{"compound": "Ca3Bi3As2PSe2S", "space_group": "P1", "method": "CAM-B3LYP", "remark": "doubtful: it includes the strain energy of another functional's geometry", "excess enthalpy over a mechanical mixture of Cm Ca3Bi3As2PS3 and Cm Ca3Bi3As2PSe3 [meV/atom]": 1.347}